First-principles data

compound & system & theory & remark & bond strength (BDE, 0 K) [eV] \\
\hline
gas-phase dissociation AlMe2(NMe2) → AlMe(NMe2) + CH3 & - & B2GP-PLYP-D3(BJ)//ωB97X-D3(BJ) & not checked against measurements & 3.49 \\
gas-phase dissociation TiF4(py) → TiF3(py) + F & py: pyridine & B2GP-PLYP-D3(BJ)//ωB97X-D3(BJ) & not checked against measurements & 5.35 \\
reaction CaF(g) → Ca(g) + F(g) & - & ωB97M-V//ωB97X-D3(BJ) & not checked against measurements & 5.35 \\
the gas-phase dissociation MoOClBr → MoOBr + Cl & - & CCSD(T)//ωB97X-D3(BJ) & not checked against measurements; some of this molecule's thresholds have a large triples correction & 4.36 \\